Computed values

Crystal & Space group & Theory & Average volume per atom [A^3/atom] \\
\hline
tetragonal CaBeSi$_2$N$_4$ & I$\bar{4}$ & SevenNet-0 (machine-learned potential) & 10.6 \\
trigonal Y$_2$ZrIr$_3$ & P$\bar{3}$m1 & r2SCAN meta-GGA & 19.3 \\
trigonal PtSeTe & P$\bar{3}$m1 & optB88-vdW & 24.1 \\
Nb4InGa & C2/m & HSE06 hybrid DFT & 18.1 \\
tetragonal ScCuRhSi$_2$ & I$\bar{4}$m2 & r2SCAN-L & 15.1 \\
NiAu2Sn2 & P-6m2 & HSE12 & 18.9 \\
Hg3SSeTe & #44 & PET-OMat-S (machine-learned potential) & 31.4 \\
monoclinic ordered Cs$_2$CdSe$_{1.5}$S$_{0.5}$ & Cm & r2SCAN meta-GGA & 38.1 \\